2H-WS2 [P63/mmc]; r2SCAN+rVV10; magnetic moment 0.00 μB/atom
Cu2HgBeO5 [C2/m]; r2SCAN+rVV10; magnetic moment 0.00 μB/atom
ZnSc2S4 [Imma]; r²SCAN; magnetic moment 0.00 μB/atom
TiMnAs [Pnma]; r²SCAN; magnetic moment 0.69 μB/atom
Eu2Y2Se5 [Pbam]; r²SCAN (remark: the magnetic order is undecided); magnetic moment 1.55 μB/atom
Ta3N2 [Pbcn]; r²SCAN; magnetic moment 0.00 μB/atom
La3Co2C3 [P2_1/c]; r²SCAN; magnetic moment 0.00 μB/atom
Ni2Sc2O5 [C2]; r2SCAN+U; magnetic moment 0.00 μB/atom
Ni2MoS5 [P6_3/mmc]; r2SCAN+rVV10 (remark: the magnetic order is undecided); magnetic moment 0.03 μB/atom
Cs4NaPbNS3 [P-1]; r²SCAN; magnetic moment 0.00 μB/atom
HfAl3Si [Pmmn]; r²SCAN; magnetic moment 0.00 μB/atom
LiCa3Ni2N3 [Cccm]; r²SCAN (remark: the magnetic order is undecided); magnetic moment 0.22 μB/atom
SrCaMnTiO6 [Pc]; r²SCAN; magnetic moment 0.00 μB/atom
MgHfCu4 [F-43m]; r²SCAN; magnetic moment 0.00 μB/atom
W6Mn23 [P1]; r²SCAN (remark: the magnetic order is undecided); magnetic moment 0.29 μB/atom
Mn3Al2 [R3]; r²SCAN; magnetic moment 0.00 μB/atom
Fe5N [C2/c]; r²SCAN; magnetic moment 2.32 μB/atom
LaNbSn2 [C2/m]; r²SCAN; magnetic moment 0.00 μB/atom
YCrMoN4 [Pnma]; r²SCAN; magnetic moment 0.00 μB/atom
Al2TiS4 [Pnma]; HSE06+D3; magnetic moment 0.00 μB/atom
Sr2SnWO6 [R-3]; r²SCAN; magnetic moment 0.00 μB/atom
GaRuO4 [P-421m]; SCAN; magnetic moment 0.00 μB/atom
PtGa2SiS6 [Pmn2_1]; r2SCAN+rVV10; magnetic moment 0.00 μB/atom
lanthanum tantalum oxynitride [Pna2_1]; r2SCANh; magnetic moment 0.00 μB/atom
Al2SiO5 [Cmc2_1]; r²SCAN; magnetic moment 0.00 μB/atom
V2NF3 [P4/mmm]; r2SCAN+U; magnetic moment 0.00 μB/atom
CrSi4O11 [Pmc21]; r2SCAN+U+rVV10; magnetic moment 0.00 μB/atom
Na9Li4Fe3Zr3Ti5O27 [P1]; r²SCAN (remark: the magnetic order is undecided); magnetic moment 0.10 μB/atom
BaHfAl [Pmmn]; r²SCAN (remark: the magnetic order is undecided); magnetic moment 0.02 μB/atom
AgNi3Fe2O4(BO3)2 [Pbam]; r2SCAN+U; magnetic moment 0.28 μB/atom
Zr3GeO8 [I-42m]; r²SCAN; magnetic moment 0.00 μB/atom
MgFeGa [Pbcm]; r²SCAN; magnetic moment 0.00 μB/atom